compound & space group & method & remark & energy of mixing from Bi2O2Se and Bi2O2Te in the I4/mmm structure [meV/atom] \\
\hline
Bi4O4TeSe & Cmmm & SCAN & doubtful: it includes the strain energy of another functional's geometry & 7.676 \\